First-principles data

[PBEsol] PbSnSeS, two-dimensional crystal: average in-plane Young's modulus Y2D = 52.02 N/m
[PBE] Al2GaTe2S2 (Pm): average distance from Al to the nearest atom = 2.440 Å
[PBE+D3(BJ)] GeSSe (P3m1), sheet, 3 layers: average nearest-neighbor distance ⟨dNN⟩ = 2.480 Å, distance between the outermost atomic planes = 14.60 Å, mean interlayer spacing ⟨d⟩ = 5.846 Å
[SevenNet-l3i5 (machine-learned potential)] PrFe2GaSb (I4mm), (100) surface, 6.1 Å film: surface energy σ = 1.05 J/m²
[AM05] Ru5Pt3 (Pmm2), Au incorporated on the Pt sublattice (Au_Pt) (site 3 of 3), 8.33% Au substitution: electronic density of states near the Fermi level (within about 0.4 eV) = 1.189 states/eV per atom
[HSE06@PBE] GaN (gallium mononitride), (10-10) surface, slab thickness = 8.4 Å: VBM depth below vacuum = 6.52 eV [experiment: GaN (P63mc): ionisation energy 7.5 eV (p-type; sum of electron affinity and band gap)]
[r2SCAN] MgHg2STe2 (P3m1), (11-20) surface, 8.9 Å film: surface energy σ = 0.18 J/m²
[PBE] MgCuAl2(001) surface (Cmcm), slab thickness = 10.7 Å: workfunction = 4.20 eV
[AM05] HfPtSi2(100) surface (Pmn21), slab thickness = 8.2 Å: workfunction = 4.13 eV
[PBE] rock-salt thallous bromide(001) surface, slab thickness = 6.8 Å: VBM depth below vacuum = 5.50 eV
[PBEsol] CoNi2Cu(110) surface (Pmm2), slab thickness = 6.0 Å: workfunction = 5.09 eV
[TPSS] ordered Ga0.8Al0.2As (Imm2): calculated largest Eg near the Fermi energy = 0.837 eV, calculated HOMO-LUMO gap = 0.837 eV [experiment: Ga0.8Al0.2As (alloy, F-43m): band gap 1.76 eV (film, low temperature, -400 mV bias, photocurrent onset)]
[PBE] InGaNAs (P3m1), (11-20) surface, 5.6 Å film: calculated Eg^dir = 0.677 eV
[PET-OMat-S (machine-learned potential)] GaTa4Se8(001) surface (F-43m), slab thickness = 15.5 Å: surface energy σ = 0.27 J/m²
[rev-vdW-DF2] Cr3CoS4Br4 (Amm2), sheet, 1 layer (remark: doubtful): workfunction = 5.99 eV
[LDA] LiGaS2 (lithium gallium disulfide) (Pmn21), (100) surface, slab thickness = 5.7 Å (remark: doubtful: it includes the strain energy of another functional's geometry): surface energy σ = 0.58 J/m²
[r²SCAN+D3(BJ)] AlOCl (aluminum oxide chloride) (Pmmn), N incorporated on the O sublattice (N_O), 1 of 8 replaced: unit cell dimension a = 3.164 Å, unit-cell parameter b = 3.650 Å, unit cell dimension c = 7.669 Å, avg. dopant–NN distance (4 neighbors) = 1.956 Å, atomic volume change ΔΩ/Ω0 = 0.943 %
[LDA] YScIn2N4 (R-3m), (11-20) surface, 5.0 Å film: workfunction = 4.13 eV
[PET-OMat-S (machine-learned potential)] Mn2FeCoNi12 (I4/mmm): Voigt–Reuss–Hill shear modulus = 91.93 GPa, Hill-averaged Young's modulus = 234.3 GPa, largest normal-mode wavenumber at the simulation cell's Brillouin-zone center = 284.6 cm⁻¹, MnCoNi6–MnFeNi6 mixing energy (P4/mmm endmembers as reference) = 0.666 meV atom⁻¹
[HSEsol] In6Ga6P9Sb2As (Pm) (remark: doubtful: it includes the strain energy of another functional's geometry): In2Ga2P3As–In2Ga2P3Sb mixing energy (Pmm2 endmembers as reference) = 1.889 meV atom⁻¹
[PBE] WMoN2 (P3m1), (11-20) surface, 4.2 Å film: workfunction = 3.86 eV
[PBEsol] rutile titanium(IV) oxide(100) surface, slab thickness = 9.2 Å: surface energy σ = 0.82 J/m² [experiment: TiO2 (rutile, P42/mnm): mean surface energy 2.2 J/m² (calorimetry)]
[LDA] perovskite lanthanum lutetium oxide(100) surface, slab thickness = 8.8 Å: VBM depth below vacuum = 5.67 eV
[LDA] ordered W0.75Mo0.25Se2 (Imm2), neutral missing Se atom (v_Se) (site 2 of 4), 24-atom simulation cell: calculated largest Eg near the Fermi energy = 0.572 eV, calculated HOMO-LUMO gap = 0.572 eV
[MS2] LaYAl2O6 (R32), Hf incorporated on the La sublattice (Hf_La), 1 of 4 replaced: calculated largest Eg near the Fermi energy = 4.888 eV, calculated HOMO-LUMO gap = 0.000 eV
[HSE06] ordered BiBr0.5I2.5 (Cm): calculated Eg^dir = 2.870 eV
[PBEsol] Co2Cu (C2/m), (001) surface, 11.3 Å film: calculated band gap = 0.00 eV
[HSE06] In2CS(11-20) surface (P3m1), slab thickness = 7.6 Å: CBM depth below vacuum = 4.10 eV
[MACE-MPA-0 (machine-learned potential)] PbAl2 (P-3m1): average volume per atom = 22.9 A^3/atom
[RPBE] MgAgN(010) surface (Pnma), slab thickness = 3.6 Å: surface energy σ = 0.65 J/m²
[PET-OMat-S+D3(BJ) (machine-learned potential)] CsK2RbI2Br2 (I-4m2): Voigt–Reuss–Hill shear modulus = 5.78 GPa, Hill-averaged Young's modulus = 14.96 GPa, largest normal-mode wavenumber at the simulation cell's Brillouin-zone center = 131.1 cm⁻¹, CsRb3I2Br2–CsK3I2Br2 mixing energy (I4/mmm endmembers as reference) = -2.143 meV atom⁻¹, polycrystalline Poisson's ratio ν (Hill average) = 0.294, aggregate compressional wave velocity VP = 2.461 km/s
[PBE0@PBE] thortveitite-type cadmium diarsenate(110) surface, slab thickness = 16.7 Å: calculated band gap = 4.17 eV